DFT results

The (211) surface of Eu3HgO [Pm-3m] was studied in DFT-r2SCAN, where its work function equals 2.51 eV.
Co on Al's site in GaAl3P4 [P-43m] was studied in r2SCAN, against HSE06's band edges, where its defect's donor level, below the conduction-band bottom equals 1.86 eV, its defect's acceptor level, above the valence-band top equals 0.74 eV, its defect's deepest level, from the nearer band edge equals 0.74 eV, its peak of the defect's emission equals 1.29 eV and its defect's classical barrier to capture equals 1.47 eV.